{"compound": "MgNi6As3P", "space_group": "P-6m2, no. 187", "method": "r2SCAN", "formation energy [eV/atom]": -0.39}